First-principles data

Compound & Symmetry & Case & Theory & Remark & Isotropic ⁷³Ge hyperfine coupling a [MHz] & Axial ⁷³Ge hyperfine coupling b (A∥ = a + 2b) [MHz] \\
\hline
germanium-I & - & H_i–V_Ge complex, at the measured lattice, charge 0, spin 1/2, about Cs symmetry, nucleus: Ge with 3 Ge at 2.46 to 2.48 Å and 1 H at 2.75 Å, with the most spin & r2SCAN on HSE06 geometries & probably depends on the cell's size; sensitive to the k-mesh; rough, as it's sensitive to the k-mesh; the isotropic part lacks core polarization & -149 & -14.4 \\
rutile GeO2 & P42/mnm & Pt on Ge's site, charge +1, spin 1/2, about D2h symmetry, nucleus: Ge with 6 O at 1.87 to 1.93 Å, 3.47 Å from the atom with the most spin, mean of 4 alike & PBEsol on HSE06 geometries & the isotropic part lacks core polarization & 1.15 & -0.02 \\